DFT results

formula & symmetry & method & remark & energy relative to the composition-weighted average of Mg$_{2}$Si and Ca$_{2}$Si in their Fm$\bar{3}$m forms [meV atom⁻¹] \\
\hline
cubic calcium magnesium silicide CaMg$_{3}$Si$_{2}$ & Pn$\bar{3}$m & r²SCANh & doubtful: it includes the strain energy of another functional's geometry & 80.03 \\
Ca7MgSi4 & P-43m & HSE06 & - & 20.03 \\